First-principles data

gaseous Fe(allyl)2, name: bis(allyl)iron | ωB97X-D3(BJ) | Hirshfeld atomic charge of Fe: 0.22 e | Hirshfeld charge on each allyl ligand: -0.11 e | net Hirshfeld spin population at the Fe site: 2.13 | Hirshfeld spin population on each allyl ligand: -0.07
single I_Si defect 6.1 Å beneath the Si-terminated CoSi2(111) surface | BEEF-vdW on rescaled rev-vdW-DF2 geometries (remark: the same calculation in rev-vdW-DF2 missed its lab check on pure metals; the thin clean slab is slightly more stable with its upper planes slid) | substitution energy ΔE_sub (I source: HI gas minus 0.5 H2, Si sink: solid Si): 3.62 eV